DFT results

Crystal & Space group & Case & Functional & Result \\
\hline
CaCdOS & P63mc & +1% uniaxial strain along [0001] & hybrid DFT (HSE06) & calculated band gap 2.78 eV \\
Ga$_{2}$SiGeO$_{6}$ & #157 & external pressure of 12 GPa & TPSS & electron band mass 0.37 m_e \\